DFT results

RbSb(AsO4)2 (R-3)
functional: DFT-HSE06
computed least direct gap: 4.59 eV
computed band gap with spin-orbit coupling: 4.41 eV
computed least direct gap with spin-orbit coupling: 4.58 eV

francium potassium gold antimonide FrKAuSb (P2_1/m, #11)
functional: DFT-HSE06
computed least direct gap: 1.17 eV
computed band gap with spin-orbit coupling: 0.95 eV
computed least direct gap with spin-orbit coupling: 1.10 eV

LaO8P2Rb3 (P-3m1, #164)
functional: DFT-HSE06
computed least direct gap: 6.33 eV
computed band gap with spin-orbit coupling: 6.29 eV

PbOsF6 (P-1)
functional: DFT-HSE06
computed least direct gap: 2.30 eV

TlCuNpTe3 (Cmcm)
functional: r2SCAN+rVV10
computed least direct gap: 0.73 eV
computed band gap with spin-orbit coupling: 0.51 eV

mercury indium fluoride Hg2InF8 (C2/m, #12)
functional: DFT-HSE06
computed least direct gap: 0.83 eV
computed band gap with spin-orbit coupling: 0.84 eV

potassium silver rhenium oxide KAgRe2O8 (C2/m, #12)
functional: DFT-HSE06
computed least direct gap: 4.16 eV
computed band gap with spin-orbit coupling: 4.08 eV
computed least direct gap with spin-orbit coupling: 4.10 eV

O6RbSV (P2_12_12_1, #19)
functional: DFT-HSE06
computed least direct gap: 3.15 eV
computed band gap with spin-orbit coupling: 3.15 eV